DFT results

Task: estimate the r²SCAN with HSE06 band edges result for substitutional chlorine on the oxygen site in alpha-PbO2-type tin dioxide.
Answer: donor level (0/+) above Ev 3.11 eV and donor level (0/+) below Ec 0.02 eV
Experiment gives SnO2 (rutile, P42/mnm) a defect level below the conduction band of 0.12 eV (for Cl, donor).

Task: estimate the r²SCAN+U result for chromium(II) oxide(110) surface (space group Cccm) (terminated by a half-occupied layer of Cr over CrO2, from the bulk band edges).
Answer: EA 2.29 eV